Computed values

GdAgOTe (P4/nmm) by optB86b-vdW+U => magnetic moment per atom 1.75 Bohr magnetons per atom
Cd2HgSnTe4 (P1) by LDA => theoretical electronic band gap 0.51 eV
Fe3PbTe2 (P6_3/mmc), with the lattice vectors of Fe3GeTe2 by r²SCAN+rVV10 => magnetic moment per atom 1.16 Bohr magnetons per atom
TiTa2Fe3 (P4/mmm) by GGA-PBEsol => lattice parameter a 2.991 angstrom, unit-cell parameter c 8.986 angstrom, calculated density 11.93 g/cm³, nearest-neighbor distance averaged over all atoms 2.584 angstrom
Sn2Ge5Se3Te4 (Cm), +3% biaxial strain in the (100) plane, other dimensions held by r²SCAN => theoretical electronic band gap 0.30 eV
GaBiS2 (C2/c) by BEEF-vdW (remark: doubtful: it includes the strain energy of another functional's geometry) => formation enthalpy -0.44 eV atom⁻¹
Ba2OHI (P-1), P-1-ordered, unlike-pair fraction 57% by HSE => theoretical electronic band gap 4.17 eV
Ru2PtMn (Pmmm) by MACE-MPA-0 (machine-learned potential) => formation enthalpy 0.02 eV atom⁻¹
Ba2NbMoO6 (Fm-3m), at 5 GPa by MS-PBEl (remark: not the ground state; doubtful) => volume per atom 13.5 Å3/atom
ZnPb2Sn3Te5Se (Cm) by GGA-PBEsol => hole effective mass (harmonic mean over directions) 0.191 mₑ
W4IrRhAl6 (P-3m1), with the lattice vectors of Nb4IrRhAl6 by GGA-PBEsol => density of states within about 0.4 eV of the Fermi energy 0.435 states/eV per atom
TiCo7 (Fm-3m), -2.25% biaxial (001) strain at constant perpendicular cell length by MEAM (force field) => elastic strain energy 15.24 meV per atom, half-trace of the in-plane stress tensor (compression negative) -9.995 GPa